yttrium niobium nitride (Y5NbN6) [C2/m]; r2SCAN; Fermi-level DOS projected onto Y 4d orbitals (per eV per Y atom) 0.23; Fermi-level DOS projected onto Nb 4d orbitals (per eV per Nb atom) 0.94; Fermi-level DOS projected onto N 2p orbitals (per eV per N atom) 0.094
intermetallic Dy2CoGa8 [P4/mmm]; r2SCAN; Fermi-level DOS projected onto Dy 5d orbitals (per eV per Dy atom) 0.35; Fermi-level DOS projected onto Co 3d orbitals (per eV per Co atom) 0.65; Fermi-level DOS projected onto Ga 4s orbitals (per eV per Ga atom) 0.066; Fermi-level DOS projected onto Ga 4p orbitals (per eV per Ga atom) 0.19
CaNiCuSi [R3m]; r2SCAN; Fermi-level DOS projected onto Ca 3d orbitals (per eV per Ca atom) 0.22; Fermi-level DOS projected onto Ni 3d orbitals (per eV per Ni atom) 0.45; Fermi-level DOS projected onto Cu 3d orbitals (per eV per Cu atom) 0.11; Fermi-level DOS projected onto Si 3p orbitals (per eV per Si atom) 0.45
gadolinium palladium germanide (GdPdGe) [Pmmn]; r2SCAN; Fermi-level DOS projected onto Gd 5d orbitals (per eV per Gd atom) 0.33; Fermi-level DOS projected onto Gd 4f orbitals (per eV per Gd atom) 0.033; Fermi-level DOS projected onto Pd 4d orbitals (per eV per Pd atom) 0.17; Fermi-level DOS projected onto Ge 4s orbitals (per eV per Ge atom) 0.013; Fermi-level DOS projected onto Ge 4p orbitals (per eV per Ge atom) 0.33
cobalt gold selenide (CoAuSe2) [P63/mmc]; r2SCAN; Fermi-level DOS projected onto Co 3d orbitals (per eV per Co atom) 0.090; Fermi-level DOS projected onto Au 5d orbitals (per eV per Au atom) 0.012; Fermi-level DOS projected onto Se 4p orbitals (per eV per Se atom) 0.053
Ir2PtZn8 [Cmmm]; r2SCAN; Fermi-level DOS projected onto Ir 5d orbitals (per eV per Ir atom) 0.73; Fermi-level DOS projected onto Pt 5d orbitals (per eV per Pt atom) 0.19; Fermi-level DOS projected onto Zn 3d orbitals (per eV per Zn atom) 0.010
palladium telluride (Pd5Te2) [C2/c]; r2SCAN; Fermi-level DOS projected onto Pd 4d orbitals (per eV per Pd atom) 0.27; Fermi-level DOS projected onto Te 5s orbitals (per eV per Te atom) 0.051; Fermi-level DOS projected onto Te 5p orbitals (per eV per Te atom) 0.39
MnBr2Cl [Pnna]; r2SCAN+U+rVV10; Fermi-level DOS projected onto Mn 3d orbitals (per eV per Mn atom) 0.37; Fermi-level DOS projected onto Br 4p orbitals (per eV per Br atom) 0.44; Fermi-level DOS projected onto Cl 3p orbitals (per eV per Cl atom) 0.29